formula; case; functional; remark; Gibbs energy of the reactant complex relative to the separated reactants (25 °C) [kJ/mol]; Gibbs energy of the first transition state relative to the separated reactants (Si-F forms, 25 °C) [kJ/mol]; Gibbs energy of the first intermediate relative to the separated reactants (adduct, 25 °C) [kJ/mol]; Gibbs energy of the second transition state relative to the separated reactants (Si-O forms, 25 °C) [kJ/mol]; Gibbs energy of the second intermediate relative to the separated reactants (adduct, 25 °C) [kJ/mol]; Gibbs energy of the third transition state relative to the separated reactants (3 H transfers, 25 °C) [kJ/mol]
aqueous cleavage of the Si-O bond of Si-OH at a corner of the cage Si4O6, whose other corners bear H (a cluster model of SiO2) by F⁻; associative attack at 1 molar etchant, with 3 more water molecules included explicitly; PBE0-D3(BJ)/SMD//B3LYP-D4; this method missed its lab check; 8.9; 39.1; 2.9; 27.5; 20.8; 46.8